According to r2SCAN+rVV10, monoclinic (P21/c) Hf0.5Zr0.5O2 with Be on 9.38% of the cation sites and compensating vacancies on 4.69% of the O sites (stress-free, one quasi-random Zr15Hf14Be3O61 cell) has a ⟨Z*⟩ of Be of 2.02 e, a ⟨Z*⟩ of Hf of 5.06 e, a ⟨Z*⟩ of Zr of 5.17 e and a ⟨Z*⟩ of O of -2.53 e. At the r2SCAN+rVV10 level, P21/c Hf0.5Zr0.5O2 with 3.12% of the cations replaced by Be, charge-balanced by O vacancies at 1.56% site concentration (epitaxially strained to the (001) plane of the polar phase at -2% biaxial strain, in its own lowest-energy orientation, single Zr16Hf15BeO63 SQS) shows a ⟨Z*⟩ of Be of 2.02 e, a ⟨Z*⟩ of Hf of 5.17 e, a ⟨Z*⟩ of Zr of 5.23 e and a ⟨Z*⟩ of O of -2.59 e. At the r2SCAN+rVV10 level, polar orthorhombic (Pca21) ZrO2 with Be on 3.12% of the cation sites and compensating vacancies on 1.56% of the O sites ((001) film, equibiaxial strain +2%, one SQS realization, cell contents Zr31BeO63) shows a ⟨Z*⟩ of Be of 1.96 e, a ⟨Z*⟩ of Zr of 5.35 e and a ⟨Z*⟩ of O of -2.66 e. At the r2SCAN+rVV10 level, Be-doped tetragonal (P42/nmc) ZrO2 with Be on 9.38% of cation sites and compensating vacancies on 4.69% of O sites (fully relaxed, single Zr29Be3O61 SQS) (remark: the tetragonal cell is distorted, and is tetragonal only on average) shows a ⟨Z*⟩ of Be of 2.02 e, a ⟨Z*⟩ of Zr of 5.28 e and a ⟨Z*⟩ of O of -2.61 e. According to r2SCAN+rVV10, polar orthorhombic (Pca21) Hf0.5Zr0.5O2 with Be on 3.12% of the cation sites and compensating vacancies on 1.56% of the O sites (stress-free, one quasi-random Zr16Hf15BeO63 cell) has a ⟨Z*⟩ of Be of 1.97 e, a ⟨Z*⟩ of Hf of 5.22 e, a ⟨Z*⟩ of Zr of 5.29 e and a ⟨Z*⟩ of O of -2.62 e. According to r2SCAN+rVV10, w-BeO:Zn with Zn at 4.17% of cation sites (fully relaxed, single Be46Zn2O48 SQS) has an average Born dynamical charge of Be transverse to the c axis of 1.82 e, a mean transverse (Born) effective charge Z*T of Be for displacement and polarization along c of 1.87 e, an average Born dynamical charge of Zn transverse to the c axis of 1.85 e, a mean transverse (Born) effective charge Z*T of Zn for displacement and polarization along c of 1.97 e, an average Born dynamical charge of O transverse to the c axis of -1.82 e and a mean transverse (Born) effective charge Z*T of O for displacement and polarization along c of -1.88 e.